Calculated properties

Compound  Space group  Case  Method  Remark  Result
NiAs-type magnesium selenide  P6_3/mmc  V_Mg^0, 36-atom host supercell, Se-rich regime  LDA  doubtful: it includes the strain energy of another functional's geometry  formation energy 1.83 eV
Ta2RuCo5  Cmmm  -  PBEsol  -  average DOS within approximately ±0.4 eV of the Fermi level 1.093 states/eV per atom; arithmetic mean of the Voigt and Reuss shear moduli 140.5 GPa; Young's modulus E in the Hill approximation 360.6 GPa; Poisson's ratio νH in the Hill approximation 0.284; polycrystalline longitudinal elastic wave velocity vl 5.973 km/s; vt (polycrystal) 3.283 km/s
Sr2AsI  -  (11-20) surface slab, thickness ≈ 9 Å, indices referred to the ordered cell, N substituted for the outermost As  HSEsol  -  E_vac − E_CBM 1.43 eV
ScSbTe  Pnma  -  PET-OMAD-S (machine-learned potential)  -  heat of formation -0.91 eV atom⁻¹
ZrRu2Si2  I4/mmm  neutral Ru vacancy, 25-atom cell  r²SCAN  -  average DOS within approximately ±0.4 eV of the Fermi level 0.419 states/eV per atom
Ba6PtSb2  P31m  Ge_Sb, 1 in every 6 substituted  r²SCAN  -  substitution energy 1.30 eV
ScPdAuAg  I-4m2  (100) facet, 6.0 Å thick layer  r²SCAN  -  calculated energy gap 0.00 eV
CsMg2Cd2As3  Pmmm  In substituting for Cd, 1 in 8  optB88-vdW  doubtful: it includes the strain energy of another functional's geometry  substitution energy 0.58 eV